Computed values

Within HSE06 hybrid DFT, a defect pair of lithium substituting for aluminum and sulfur substituting for nitrogen in wurtzite AlN (charge +1, spin 1, about Cs symmetry, nucleus: Li with 4 N at 1.87 to 2.34 Å, 1 S at 2.27 Å and 1 Al at 2.55 Å, part of the defect, 2.1 Å from the atom with the most spin) is found to have a principal ⁷Li hyperfine value (smallest in size) of 6.67 MHz, a principal ⁷Li hyperfine value (middle in size) of 9.37 MHz and a principal ⁷Li hyperfine value (largest in size) of 14.1 MHz.